| Formula | Symmetry | Case | Functional | Remark | Result |
|---|---|---|---|---|---|
| Gd2Pd2O7 | Fd-3m | - | HSE06 hybrid DFT | - | average volume per atom 12 Å^3/atom |
| NaY4C3 | P63/mmc | - | r2SCAN meta-GGA | the magnetic order is undecided | net magnetic moment μ 0.1 μ_B/atom |
| LiCuZnSiS4 | P-421m | - | r2SCAN meta-GGA | - | average volume per atom 19 Å^3/atom |
| Co2Ni2Ge | R-3m | - | r2SCAN meta-GGA | - | shear elastic modulus 56 GPa; Young's modulus 152 GPa |
| CaLaMgTaO₆ | Pc | - | r2SCAN meta-GGA | - | calculated band-gap energy 4.7 eV |
| MgSeO₄·3H₂O | P2₁3 | - | r2SCAN meta-GGA | - | net magnetic moment μ 0.0 μ_B/atom |
| NaBi₃O₈ | C2/m | - | r2SCAN+rVV10 | - | density ρ 7.95 g/cc; decomposition energy (negative if stable) 97 meV atom⁻¹; cohesion energy 3.68 eV per atom |
| Hf₁₀AuC₈S₃ | C2/m | - | r2SCAN meta-GGA | - | average volume per atom 15 Å^3/atom |
| Cd₂Al₄Cr₃Te₁₂ | C2/m | - | r2SCAN+rVV10 | - | exfoliation energy 15.2 meV Å⁻² |
| Zr3Ir4 | R-3 | (4-3-11) surface | r2SCAN meta-GGA | - | surface energy 2.0 J m-2 |
| ordered PtBr₀.₅Cl₁.₅ | Cmc2₁ | - | HSE06 hybrid DFT | - | calculated band-gap energy 3.0 eV |
| α-Ga2O3 | R-3c | interstitial H | derived from HSE06, and from a hydrogen-like model (on r2SCAN's band mass), and from the study of a defect (r2SCAN, against HSE06's band edges) | - | formation energy of H⁺ with the Fermi level at the H donor level 2.86 eV |
| BaSr2BiI3 | P4/mmm | (100) surface | r2SCAN meta-GGA | - | surface energy 0.2 J m-2 |
| Rh4SnBi | Pmn21 | (120) surface | PET-MAD, on structures that it relaxed and DFT didn't | on (120), C next to Rh, O to Rh and Sn | CO₂ dissociation barrier starting from the gas-phase molecule, with energies and relaxed structures from a machine-learned interatomic potential 0.33 eV; ΔE‡(CO₂* dissociation, MLIP//MLIP) 0.83 eV; transition-state energy for CO₂ dissociation (MLIP energies and geometries) 0.33 eV; E_ads(dissociated CO₂, adjacent fragments, MLIP//MLIP) -0.61 eV |
| Os2GeSi2 | Pbcn | (111) surface | DFT (PBEsol) | - | surface energy 2.3 J m-2 |
| Rh₃InSnS₂ | R3̄m | spin-restricted | HSE06 hybrid DFT | - | average volume per atom 18 Å^3/atom |